Calculations on Pt3Pd2 in R-3m with MACE-MPA-0 (machine-learned potential) yield a C44 of 44.96 GPa. Calculations on Ta3Co3Ge2Si in P-62m with SevenNet-l3i5 (machine-learned potential) yield a C44 of 92.14 GPa and an ω_max(Γ) of the simulation cell of 413.7 1/cm.